Calculated properties

* Pb2PtSeS2 (C2/c): PBEsol calculated E_gap 0.00 eV
* MgZn7S7Se (P3m1): optB88-vdW calculated E_gap 1.91 eV
* BiAuTe2 (R-3m): GW (G₀W₀@HSE06) calculated E_gap 1.13 eV
* ZrSnPtS6 (P3m1), under +0.75% shear between [1-100] and [0001]: HSE06+D3(BJ) calculated E_gap 1.02 eV
* SrPb2O2I2 (C2/m), +1% biaxial strain in the (001) plane: DD-r²SCANH+SOC calculated E_gap 3.76 eV
* MgAg2SiSe4 (I-4): HSE06 calculated E_gap 2.15 eV
* ZrSn3S5Se3 (R3m): PBEsol+SOC calculated E_gap 0.15 eV
* AuCN (P6mm): r²SCAN+D3(BJ) calculated E_gap 1.14 eV
* Zr2PdN (R3m), cell parameters taken from Ti2PdN: HSE06 calculated E_gap 0.00 eV
* half-Heusler TiIrAs (F-43m), +1% biaxial (001) strain at constant perpendicular cell length: r²SCAN calculated E_gap 0.94 eV
* Sc4GaC2Sb (P-6m2): HSE06 calculated E_gap 0.00 eV
* GeSi6C (R3m), pressurized to 15 GPa: HSE12s+SOC calculated E_gap 0.00 eV
* Cd2HgZnSe4 (Cm), +1.6% biaxial strain in the (001) plane: TPSS calculated E_gap 0.31 eV
* Ga4BSb5 (I-4): vdW-DF3-opt1 calculated E_gap 0.28 eV
* SrAg2Te2 (P-3m1): mBEEF calculated E_gap 1.37 eV
* MgPb3Sn2Te6 (C2/m): LDA calculated E_gap 0.43 eV